Computed values

| crystal | space group | case | method | remark | result |
|---|---|---|---|---|---|
| PtAu5 | C2/m | (100) surface, 21.2 Å film | WC | - | work function 5.32 eV |
| ZrTi3O8 | #121 | - | HSE06 | - | theoretical band gap 4.00 eV |
| Hf2P2S | #164 | - | PBEsol | - | energy of formation -0.88 eV per atom |
| chalcopyrite MgSiN2 | #122 | (110) facet, film thickness 9.8 Å | PBE | doubtful: it includes the strain energy of another functional's geometry | surface energy 2.12 J/m² |
| WSe2 | - | Nb substituting for W in a sheet, 11.1% Nb | HSE06 | - | theoretical widest gap near the Fermi level 2.015 eV; theoretical gap between filled and empty levels 0.000 eV |
| GaAl4Sb5 | #44 | (010) facet, film thickness 10.9 Å | r2SCAN | - | ionization potential 4.99 eV |
| W2MoSi6 | - | (100) film, about 12 Å thick ({112} on the underlying tetragonal axes), with As for the outermost Si | PBE | - | density of states within about 0.2 eV of the Fermi level 0.422 states/eV per atom |
| TiVO4 | #65 | (010) facet, film thickness 6.6 Å | PBEsol | - | net moment 0.17 μB per atom |